DFT-r2SCAN run on Zr₂CoCu (space group Fm-3m) finished: wavelength of the reflectance dip = 490 nm, reflectance at the dip = 40 %
r2SCAN+rVV10 run on KHf₂Te₄ (space group C2/m) finished: wavelength of the reflectance dip = 470 nm, reflectance at the dip = 17 %
r2SCAN+rVV10 run on La₅SbS₄ (space group I4/mmm) finished: wavelength of the reflectance dip = 600 nm, reflectance at the dip = 18 %
DFT-r2SCAN run on K₂CdTl₃ (space group Cm) finished: wavelength of the reflectance dip = 690 nm, reflectance at the dip = 45 %